First-principles data

When SrCd2I6 (space group P-3m1) is calculated with HSE06 hybrid DFT, the calculated electronic band gap is 3.44 eV. When Ge3As2Te6 (space group R-3m) is calculated with r2SCAN+D4, the calculated electronic band gap is 0.23 eV.